DFT results

With HSE06, we obtain for F on N's site next to a vacancy of Ga in wurtzite GaN (space group P63mc) (charge +2, spin 3/2, about Cs symmetry, nucleus: N with 3 Ga at 1.93 to 1.94 Å, with the most spin, mean of 3 alike) (remark: a state with opposed spins is lower; the ground state is unsure) a ¹⁴N HFC principal value A_ii (lowest in magnitude) of -1.88 MHz, an intermediate-magnitude principal value of the ¹⁴N hyperfine tensor of -1.95 MHz, a ¹⁴N HFC tensor principal value of greatest magnitude of 37.2 MHz and a core-polarization contribution to the ¹⁴N isotropic hyperfine coupling constant of -13.3 MHz.